Computed values

crystal	symmetry	case	functional	remark	result
amorphous Ga-Zn-O with Ga:Zn = 1:2	-	O atom (bonded to 2 Ga and 1 Zn; 3.54 Å from the defect) at interstitial H (charge -1; as a hydroxyl; nearest metals Zn at 2.4 Å, Zn at 2.4 Å, Zn at 2.7 Å, Zn at 2.9 Å and Ga at 3.3 Å)	HSE06 on r2SCAN geometries	such values missed their lab check; a learned potential made the glass; metals trap two of the electrons, and in HSE06 such forms are almost never as stable as charge +1; includes a lasting rearrangement of the glass	C_Q (e²qQ/h) of ¹⁷O 5.74 MHz
hydroxylated (101) face of α-cristobalite SiO2 with 4.9 OH nm⁻² present as single silanols	-	band of the O-H stretch of hydrogen-bonded OH bonded to Hf and Si (one mode per cell) at the reacting site before the step O-HfCl3* + tBuOH → O-HfCl2(OtBu)* + HCl (earlier: HfCl4 binds at O-H and loses Cl as HCl), 1.6 nm² cell	rev-vdW-DF2	not checked against measurements	infrared band strength per cell for out-of-plane polarisation 1.0 km/mol
luzonite Ga0.75Al0.25As	No. 215	lanthanum replacing gallium, an ordered alloy	DD-RSH-CAM	-	minimum La–As interatomic distance in charge state 0 2.82 Å; La off-site displacement, q = 0 0.36 Å
2H-WSe2 (P63/mmc) with Ru on 4.17% of the W sites (6.7×10²⁰ cm⁻³)	-	bulk layered crystal, periodic array of neutral dopants, at the undoped r2SCAN+rVV10 lattice, site symmetry mm2, no spin-orbit coupling	TASK on r2SCAN+rVV10 geometries	not checked against measurements; another form is close in energy, and other methods may prefer it	doping-induced shift of the lowest level of the split conduction band edge -0.362 eV; spectral weight of the lowest sublevel of the split CBM 11 %; ΔEC on doping, 2nd-lowest sublevel of the split edge -0.184 eV; spectral weight (split conduction band edge, 2nd-lowest level) 12 %; energy shift upon doping of the third-lowest level of the split conduction band minimum -0.017 eV; spectral weight of the third-lowest split conduction-band-edge level 42 %
amorphous oxide with a metal composition of In:Ga:Zn = 1:4:1	-	O atom (bonded to 2 Ga and 1 Zn; 3.05 Å from the defect) at interstitial H (charge -1; as a hydroxyl; nearest metals Zn at 2.3 Å, Ga at 2.3 Å, In at 2.5 Å, Ga at 2.8 Å and Ga at 3.0 Å)	DFT-r2SCAN	such values missed their lab check; a learned potential made the glass; metals trap two of the electrons, and in HSE06 such forms are almost never as stable as charge +1	C_Q (e²qQ/h) of ¹⁷O 4.69 MHz; quadrupolar asymmetry parameter ηQ 0.27
WOF4(ads) → WF4(ads) + O(ads) on Si-terminated tetragonal WSi2(112), CH3-precovered at 4.8 nm⁻²	-	1.24 nm² cell	rev-vdW-DF2	this method missed its lab check on clean surfaces' barriers; the surface itself rearranges; the layer rearranges into a higher form than its reference, and a lower one may exist; a lower path may have been missed; DFT didn't follow the whole path	barrier height from the adsorbed reactant to the transition state 1.43 eV; ETS − E(gas-phase reactant) 1.07 eV
hydrogen interstitial (H_i) in a-In-Ga-Sn-O with In:Ga:Sn = 4:1:1	-	155-atom sample no. 1	HISS + transition-state theory with r2SCAN prefactors	a learned potential made the glass; the activation energy is too high, to judge by measurements on In-Ga-Zn oxides	log10(D [cm²/s]) (q = +1, T = 100 °C) -19.3; log10(D [cm²/s]) (q = +1, T = 200 °C) -15.5; log10(D [cm²/s]) (q = +1, T = 300 °C) -13.0; log10(D [cm²/s]) (q = +1, T = 400 °C) -11.3
amorphous Ga-Zn-O with Ga:Zn = 2:1	-	O atom (bonded to 2 Ga and 1 Zn at 1.87 to 1.96 Å), defect-free, quenched sample 6	LAK on r2SCAN geometries	such values missed their lab check; a learned potential made the glass	C_Q (e²qQ/h) of ¹⁷O 4.87 MHz
antipolar orthorhombic (Pbca) ZrO2 co-doped with 3.12 cat.% Ca and 6.25 cat.% Nb	-	stress-free, one quasi-random Zr29Nb2CaO64 cell	DFT-PBEsol	not checked against measurements	energy referenced to the polar Pca21 structure -11.5 meV per formula unit
interstitial O near the interface of Al2O3 on Al0.25Ga0.75N(0001)	-	5.4 Å into the Al0.25Ga0.75N from interface 2, the N face, (000-1), of Al0.25Ga0.75N against Al2O3, bonded to 2 Al + 2 Ga at charge +2, bonded to 2 Al + 1 N at charge 0	HISS	one site in one model; includes a wider rearrangement of the stack; the defect moves or rebonds away from this site; the same calculation in HSE06 missed its lab check	(+2/0) charge transition level above the VBM of Al0.25Ga0.75N 1.79 eV
OH adsorbed on the MeCp-precovered Rh(211) surface (1.7 MeCp/nm²)	-	1.78 nm² cell	r2SCAN+rVV10//rev-vdW-DF2	the same calculation in rev-vdW-DF2 missed its lab check on clean surfaces; the layer has a lower arrangement that the search missed; the slab's lower magnetic state isn't used	formation energy relative to H2O(g) and H2(g) -0.74 eV
reaction Ru(Me-amd)2(CO)2(g) + 4 H2O(g) → Ru(s) + 4 HCN(g) + 6 CO(g) + 11 H2(g)	-	Me-amd: N,N'-dimethylacetamidinate	optB88-vdW//rev-vdW-DF2	this method missed its lab check, putting depositions too far uphill	ZPE-uncorrected reaction energy (electronic energies only) 15.50 eV; Gibbs reaction energy at 200 °C, all gases at 1 bar each 2.36 eV; Gibbs reaction energy at 300 °C, all gases at 1 bar each 0.20 eV; Gibbs reaction energy at 400 °C, all gases at 1 bar each -1.97 eV
Ta	No. 229	niobium atoms randomly occupying tantalum lattice sites, 6.0 per 100 lattice sites, atoms at rest, averaged over directions	LDA + Kubo-Greenwood on PBEsol geometries	spin-orbit coupling, which is left out, would probably raise it	residual (zero-temperature) resistivity 0.83 micro-ohm cm; concentration-normalised residual resistivity of the defects 0.14 μΩ cm per % of sites
amorphous oxide with a metal composition of In:Ga:Zn = 2:1:1	-	In atom (neighbours O at 2.11, 2.18, 2.21, 2.22, 2.28 and 2.39 Å; nearest metal Zn at 3.06 Å; 5.0 Å from the defect) at an O vacancy (charge +1; the missing O was bonded to 2 In, 1 Ga and 1 Zn; nearest metals Ga at 2.2 Å, Zn at 2.2 Å, In at 2.4 Å, In at 2.7 Å and In at 3.2 Å)	LAK on r2SCAN geometries	not checked against measurements; a learned potential made the glass; the isotropic part lacks core polarization; this form is never the stable one in HSE06	isotropic hyperfine interaction with the indium-115 nucleus 59.0 MHz; ¹¹⁵In hyperfine coupling tensor principal component (smallest in magnitude) 56.8 MHz; ¹¹⁵In A-tensor principal value (middle by absolute value) 57.2 MHz; ¹¹⁵In A-tensor principal value (largest by absolute value) 63.0 MHz
the gas-phase protolysis SiF3CH3 + HF → SiF4 + CH4	-	-	PW6B95-D3(BJ)//ωB97X-D3(BJ)	the same calculation in ωB97M-V missed its lab check on activation energies	298 K activation enthalpy for the singlet channel measured from the separated-reactant asymptote 141.2 kJ/mol
HfZrO4	Pc	N on O's site next to Y on Hf's site, polar orthorhombic phase, Hf and Zr in alternate (001) planes, charge +3, spin 1/2, on the O site with 2 Hf and 1 Zr at a mean 2.11 Å, about C1 symmetry	DD-PBE0 on HSE06 geometries	-	N↑ − N↓ summed over all Hf atoms 0.01 electrons; N↑ − N↓ summed over all N atoms 0.54 electrons; N↑ − N↓ summed over all O atoms 0.42 electrons; N↑ − N↓ summed over all Y atoms 0.02 electrons; N↑ − N↓ summed over all Zr atoms 0.02 electrons
GaN	-	lithium replacing gallium adjacent to sulfur replacing nitrogen, charge +1, spin 1, about Cs symmetry, nucleus: Ga with 3 N at 1.91 to 1.93 Å and 1 S at 2.29 Å, 4.87 Å from the atom with the most spin	DFT-HSE06	-	nuclear quadrupole coupling constant (NQCC) of gallium-69 36.6 MHz; electric field gradient asymmetry parameter 0.27; ∫(ρ↑ − ρ↓) dV over the atom's Voronoi cell 0.005 electrons; PAW-sphere p spin population of the atom 0.002 electrons; Nd↑ − Nd↓ in the atom's PAW sphere 0.002 electrons
amorphous Ga-Zn-O with Ga:Zn = 5:1	-	Ga atom (neighbours O at 1.85, 1.86 and 1.89 Å; H at 2.10 Å; nearest metal Ga at 2.70 Å; 1.72 Å from the defect) with the most spin in its sphere at an O vacancy holding one H (charge 0; as H on metal; the missing O was bonded to 3 Ga; nearest metals Ga at 1.6 Å, Ga at 1.7 Å, Ga at 2.3 Å, Ga at 3.3 Å and Ga at 3.4 Å)	HSE06 on r2SCAN geometries	a learned potential made the glass; this form is never the stable one in HSE06	s-orbital spin population in the atom's PAW sphere 0.132 electrons; atomic p spin population (PAW sphere) 0.103 electrons; atomic d spin population ρd within the PAW radius 0.006 electrons
Ti(CH3)Cl3* on Al-terminated Al3Ti(110) precovered with 17.1 Al*/nm²	-	1.4 nm² cell	RPBE//rev-vdW-DF2	the same calculation in rev-vdW-DF2 missed its lab check on clean surfaces	adsorption energy, with more negative values meaning stronger binding 0.22 eV
zinc-blende ZnS(110), with one H2S for each top Zn, a third of them split into SH and H	-	Br atom (bonded to Zn of the surface; accepting 2 H bonds from S) of reacted HBr (split into Br (on Zn) and H (on S)), coverage 0.82 per nm²	r2SCAN on r2SCAN+rVV10 geometries	the surface is metastable, as it has a lower form; other products may be lower	atoms-in-molecules (AIM) charge on Br in the ground state -0.60 e; Bader charge of Br with the core hole (hole charge included) 0.07 e; gain in QTAIM electron population of the adsorbate due to the core hole (exaggerates the charge transfer) 0.33
amorphous Ga2O3	-	H atom (neighbours Ga at 1.62 Å (which has 4 O), Ga at 1.90 Å (5 O); nearest O at 2.44 and 2.44 Å) at interstitial H (charge -1; as H on metal; nearest metals Ga at 1.6 Å, Ga at 1.9 Å, Ga at 2.9 Å, Ga at 3.0 Å and Ga at 3.4 Å)	DFT-r2SCAN	such values missed their lab check, which had only other elements; a learned potential made the glass; usually not the lowest form at this charge; includes a lasting rearrangement of the glass	²H QCC (C_Q) 0.083 MHz; quadrupolar asymmetry parameter ηQ 0.10
amorphous In-Zn oxide (In:Zn = 1:2)	-	O atom (bonded to 2 In and 2 Zn; to 1 In and 3 Zn without the defect; 3.75 Å from the defect) at interstitial H (charge -1; as a hydroxyl; nearest metals Zn at 2.5 Å, Zn at 2.5 Å, In at 2.7 Å, In at 2.9 Å and Zn at 3.0 Å)	DFT-r2SCAN	such values missed their lab check; a learned potential made the glass; it may ionize in a larger cell; metals trap two of the electrons, and in HSE06 such forms are almost never as stable as charge +1; includes a lasting rearrangement of the glass	C_Q (e²qQ/h) of ¹⁷O 3.64 MHz; quadrupolar asymmetry parameter ηQ 0.53
gaseous Mo(CO)(PMe3)	-	name: carbonyl(trimethylphosphine)molybdenum	binary-encounter-Bethe (BEB) theory on G0W0 levels//ωB97X-D3(BJ)	not checked against measurements	electron-impact ionization rate constant (Maxwellian EEDF, Te = 2 eV) 3.6e-15 m³/s; electron-impact ionization rate constant (Maxwellian EEDF, Te = 3 eV) 1.6e-14 m³/s; electron-impact ionization rate constant (Maxwellian EEDF, Te = 5 eV) 6.3e-14 m³/s; electron-impact ionization rate constant (Maxwellian EEDF, Te = 10 eV) 2.4e-13 m³/s
aqueous-phase scission of the Si-O linkage by H3PO4 in the Si(CH3)F2-OSiH3 cluster representing a low-κ SiCOH dielectric	-	3 further explicit waters, etchant at 1 mol/L, associative path	LC-ωPBE-D3(BJ)/SMD//B3LYP-D4	this method missed its lab check	maximum Gibbs energy rise from the reactants or any minimum to a later transition state at 25 °C 64.8 kJ/mol; decadic logarithm of the Eyring–Polanyi rate per bond in s⁻¹ at 25 °C with etchant at 1 mol dm⁻³ 1.4
clean amorphous Al2O3 surface	-	surface Al atom (bonded to 3 O, and to N of the adsorbate; 0.1 Å below the adsorbate-free surface's top heavy atom) beside intact adsorbed SiMe3(NMe2), coverage 0.90 per nm²	PBEsol ΔSCF on r2SCAN+rVV10 geometries	its lab check passed, but had no case like this; one small patch, and a learned potential made the glass; its calibration, in a metal, may not carry over; at best metastable, as a reacted form is lower	binding energy Eb of the aluminum 2p3/2 level with respect to the vacuum level of the surface without adsorbates (calibrated to one measured line) 78.86 eV
diamond cubic Si	Fd-3m	As on Si's site next to S on Si's site, charge 0, spin 1/2, about Cs symmetry, nucleus: Si with 1 S at 2.28 Å and 3 Si at 2.33 to 2.36 Å, 3.95 Å from the atom with the most spin	DFT-HSE06	the cell is far too small for this state	∫(ρ↑ − ρ↓) dV over the atom's Voronoi cell 0.078 electrons; s-orbital spin population in the atom's PAW sphere 0.003 electrons; PAW-sphere p spin population of the atom 0.024 electrons; Nd↑ − Nd↓ in the atom's PAW sphere 0.001 electrons
clean c-TaN(100) with a distorted structure	-	surface Ta atom (bonded to 5 N, and to F of the adsorbate; 0.5 Å below the adsorbate-free surface's top heavy atom; one of 2 alike) beside reacted CF2 (split into C (on N and Ta) and 2 × F (on Ta)), coverage 0.65 per nm²	PBEsol ΔSCF on r2SCAN+rVV10 geometries	its lab check passed, but had no case like this; the thin slab distorts; the surface is metastable, as it has a lower form; the slab is probably too thin, so it may be 0.4 eV off; its calibration, in a metal, may not carry over; other products may be lower	Ta 4f7/2 BE (vs. EF, one-point calibration to experiment) 24.12 eV
ZnSe (F-43m) with Al on 3.12% of the Zn sites (6.9×10²⁰ cm⁻³)	-	periodic array of neutral dopants, at the undoped r2SCAN lattice, no spin-orbit coupling	HSE06 on r2SCAN geometries	not checked against measurements	doped-to-undoped band velocity ratio at the Fermi surface, corrected for supercell band folding 1; band-unfolding weight on the Fermi surface 97 %; Al-derived fraction of the band at the Fermi level EF 3.0 %; Fermi-surface band character from the original atom on the dopant site, before substitution 1.4 %
rs-Zn0.67Mg0.33O with 4.17% Zr and 4.17% charge-compensating vacancies on the cation sites	-	stress-free, one quasi-random Zn28Mg16Zr2O48 cell	r2SCAN+rVV10	-	effective number of nearest neighbors of O 5.6; average bond length of O 2.112 Å
CH2 on the Si-terminated (111) surface of CoSi2 precovered with 5.4 N/nm²	-	1.12 nm² cell	optB88-vdW//rev-vdW-DF2	the same calculation in rev-vdW-DF2 missed its lab check on clean surfaces; the surface itself rearranges; the layer rearranges into a lower form than its reference; may include a further rebuilding of the surface; the layer is metastable	formation energy relative to CH4(g) and H2(g) 0.80 eV; adsorption energy penalty vs. the clean surface (positive = weaker binding) -0.01 eV
HfCp(NMe2)3 adsorbed on hydroxylated monoclinic HfO2(001), with 7.6 bridging OH per nm²	-	coverage 0.95 per nm², intact	ωB97M-V//r2SCAN+rVV10	not checked against measurements; partly dissociated, with a bond stretched by over 18%; at best metastable, as a reacted form is lower in r2SCAN+rVV10	Ead (negative values indicate attraction to the surface) -1.56 eV
zinc-blende Si0.5Ge0.5	No. 216	sulfur replacing silicon, an ordered alloy, charge +1, spin 1/2, about Td symmetry, nucleus: Ge with 4 Si at 2.40 Å, 6.69 Å from the atom with the most spin, mean of 12 alike	DFT-HSE06	-	∫(ρ↑ − ρ↓) dV over the atom's Voronoi cell 0.001 electrons; s-orbital spin population in the atom's PAW sphere 0.001 electrons